At the G0W0@ωB97X-D3(BJ)//ωB97X-D3(BJ) level, gaseous (SiCl3)2O (name: hexachlorodisiloxane) (remark: not checked against measurements) shows a binding energy of the occupied level numbered 13 from the HOMO, degenerate sets counted once of 20.1 eV, a binding energy of the occupied level numbered 14 from the HOMO, degenerate sets counted once of 25.9 eV, a binding energy of the occupied level numbered 15 from the HOMO, degenerate sets counted once of 26.7 eV, a binding energy of the occupied level numbered 16 from the HOMO, degenerate sets counted once of 26.9 eV and a binding energy of the occupied level numbered 17 from the HOMO, degenerate sets counted once of 32.4 eV.
At the G0W0@ωB97X-D3(BJ)//ωB97X-D3(BJ) level, gaseous TiCpMe3 (name: (cyclopentadienyl)trimethyltitanium) (remark: not checked against measurements) shows a binding energy of the occupied level numbered 13 from the HOMO, degenerate sets counted once of 27.3 eV.
At the G0W0@ωB97X-D3(BJ)//ωB97X-D3(BJ) level, gaseous TaCl4(OCH2CF3) (name: tetrachloro(2,2,2-trifluoroethoxo)tantalum) (remark: not checked against measurements) shows a binding energy of the occupied level numbered 13 from the HOMO, degenerate sets counted once of 15.7 eV, a binding energy of the occupied level numbered 14 from the HOMO, degenerate sets counted once of 15.9 eV, a binding energy of the occupied level numbered 15 from the HOMO, degenerate sets counted once of 17.1 eV, a binding energy of the occupied level numbered 16 from the HOMO, degenerate sets counted once of 17.4 eV, a binding energy of the occupied level numbered 17 from the HOMO, degenerate sets counted once of 17.7 eV and a binding energy of the occupied level numbered 18 from the HOMO, degenerate sets counted once of 19.6 eV.
According to G0W0@ωB97X-D3(BJ)//ωB97X-D3(BJ), gaseous HfCp2H2 (name: bis(cyclopentadienyl)dihydridohafnium) (remark: not checked against measurements) has a binding energy of the occupied level numbered 13 from the HOMO, degenerate sets counted once of 22.7 eV, a binding energy of the occupied level numbered 14 from the HOMO, degenerate sets counted once of 27.2 eV and a binding energy of the occupied level numbered 15 from the HOMO, degenerate sets counted once of 39.3 eV.
At the G0W0@ωB97X-D3(BJ)//ωB97X-D3(BJ) level, gaseous Cu(nacnac)(C2H4) (name: (N,N'-dimethyl-2,4-pentanediiminato)(ethylene)copper) (remark: not checked against measurements) shows a binding energy of the occupied level numbered 13 from the HOMO, degenerate sets counted once of 12.5 eV, a binding energy of the occupied level numbered 14 from the HOMO, degenerate sets counted once of 13.1 eV, a binding energy of the occupied level numbered 15 from the HOMO, degenerate sets counted once of 13.6 eV, a binding energy of the occupied level numbered 16 from the HOMO, degenerate sets counted once of 13.8 eV, a binding energy of the occupied level numbered 17 from the HOMO, degenerate sets counted once of 14.1 eV and a binding energy of the occupied level numbered 18 from the HOMO, degenerate sets counted once of 14.4 eV.
According to G0W0@ωB97X-D3(BJ)//ωB97X-D3(BJ), gaseous MoCl2(NH2) (name: amidodichloromolybdenum) (remark: not checked against measurements) has a binding energy of the occupied level numbered 13 from the HOMO, degenerate sets counted once of 13.4 eV, a binding energy of the occupied level numbered 14 from the HOMO, degenerate sets counted once of 14.8 eV, a binding energy of the occupied level numbered 15 from the HOMO, degenerate sets counted once of 17.5 eV, a binding energy of the occupied level numbered 16 from the HOMO, degenerate sets counted once of 24.2 eV and a binding energy of the occupied level numbered 17 from the HOMO, degenerate sets counted once of 27.0 eV.
According to G0W0@ωB97X-D3(BJ)//ωB97X-D3(BJ), gaseous S(NHMe)(NEtMe) (name: (ethylmethylamido)(methylamido)sulfur) has a binding energy of the occupied level numbered 13 from the HOMO, degenerate sets counted once of 19.1 eV.
According to G0W0@ωB97X-D3(BJ)//ωB97X-D3(BJ), gaseous Fe(CO)4(NH3) (name: amminetetracarbonyliron) (remark: not checked against measurements) has a binding energy of the occupied level numbered 13 from the HOMO, degenerate sets counted once of 29.5 eV and a binding energy of the occupied level numbered 14 from the HOMO, degenerate sets counted once of 34.2 eV.
At the G0W0@ωB97X-D3(BJ)//ωB97X-D3(BJ) level, gaseous Rh(OMe)2 (name: dimethoxorhodium) (remark: not checked against measurements) shows a binding energy of the occupied level numbered 13 from the HOMO, degenerate sets counted once of 15.6 eV, a binding energy of the occupied level numbered 14 from the HOMO, degenerate sets counted once of 16.3 eV, a binding energy of the occupied level numbered 15 from the HOMO, degenerate sets counted once of 16.5 eV, a binding energy of the occupied level numbered 16 from the HOMO, degenerate sets counted once of 16.8 eV, a binding energy of the occupied level numbered 17 from the HOMO, degenerate sets counted once of 22.3 eV and a binding energy of the occupied level numbered 18 from the HOMO, degenerate sets counted once of 30.9 eV.
According to G0W0@ωB97X-D3(BJ)//ωB97X-D3(BJ), gaseous WF5(NEtMe) (name: (ethylmethylamido)pentafluorotungsten) (remark: not checked against measurements) has a binding energy of the occupied level numbered 13 from the HOMO, degenerate sets counted once of 15.9 eV, a binding energy of the occupied level numbered 14 from the HOMO, degenerate sets counted once of 16.3 eV, a binding energy of the occupied level numbered 15 from the HOMO, degenerate sets counted once of 17.0 eV, a binding energy of the occupied level numbered 16 from the HOMO, degenerate sets counted once of 17.2 eV, a binding energy of the occupied level numbered 17 from the HOMO, degenerate sets counted once of 17.4 eV and a binding energy of the occupied level numbered 18 from the HOMO, degenerate sets counted once of 17.7 eV.
According to G0W0@ωB97X-D3(BJ)//ωB97X-D3(BJ), gaseous Sb(NH2)2 (name: diamidoantimony) (remark: not checked against measurements) has a binding energy of the occupied level numbered 13 from the HOMO, degenerate sets counted once of 25.9 eV and a binding energy of the occupied level numbered 14 from the HOMO, degenerate sets counted once of 26.5 eV.
At the G0W0@ωB97X-D3(BJ)//ωB97X-D3(BJ) level, gaseous Ir(hfac) (name: (hexafluoroacetylacetonato)iridium) (remark: not checked against measurements) shows a binding energy of the occupied level numbered 13 from the HOMO, degenerate sets counted once of 17.0 eV, a binding energy of the occupied level numbered 14 from the HOMO, degenerate sets counted once of 17.1 eV, a binding energy of the occupied level numbered 15 from the HOMO, degenerate sets counted once of 18.1 eV, a binding energy of the occupied level numbered 16 from the HOMO, degenerate sets counted once of 18.9 eV, a binding energy of the occupied level numbered 17 from the HOMO, degenerate sets counted once of 19.3 eV and a binding energy of the occupied level numbered 18 from the HOMO, degenerate sets counted once of 20.6 eV.
At the G0W0@ωB97X-D3(BJ)//ωB97X-D3(BJ) level, gaseous WCl4(NH2) (name: amidotetrachlorotungsten) (remark: not checked against measurements) shows a binding energy of the occupied level numbered 13 from the HOMO, degenerate sets counted once of 14.1 eV, a binding energy of the occupied level numbered 14 from the HOMO, degenerate sets counted once of 14.3 eV, a binding energy of the occupied level numbered 15 from the HOMO, degenerate sets counted once of 14.7 eV, a binding energy of the occupied level numbered 16 from the HOMO, degenerate sets counted once of 15.7 eV, a binding energy of the occupied level numbered 17 from the HOMO, degenerate sets counted once of 18.1 eV and a binding energy of the occupied level numbered 18 from the HOMO, degenerate sets counted once of 24.6 eV.
According to G0W0@ωB97X-D3(BJ)//ωB97X-D3(BJ), gaseous ScH(NHMe)2 (name: hydridobis(methylamido)scandium) (remark: not checked against measurements) has a binding energy of the occupied level numbered 13 from the HOMO, degenerate sets counted once of 38.2 eV.
At the G0W0@ωB97X-D3(BJ)//ωB97X-D3(BJ) level, gaseous HfCp2Cl2 (name: dichlorobis(cyclopentadienyl)hafnium) (remark: not checked against measurements) shows a binding energy of the occupied level numbered 13 from the HOMO, degenerate sets counted once of 23.0 eV, a binding energy of the occupied level numbered 14 from the HOMO, degenerate sets counted once of 23.2 eV and a binding energy of the occupied level numbered 15 from the HOMO, degenerate sets counted once of 27.5 eV.
At the G0W0@ωB97X-D3(BJ)//ωB97X-D3(BJ) level, gaseous 4-FC6H4NH2 (name: 4-fluoroaniline) shows a binding energy of the occupied level numbered 13 from the HOMO, degenerate sets counted once of 17.6 eV, a binding energy of the occupied level numbered 14 from the HOMO, degenerate sets counted once of 18.1 eV and a binding energy of the occupied level numbered 15 from the HOMO, degenerate sets counted once of 19.9 eV.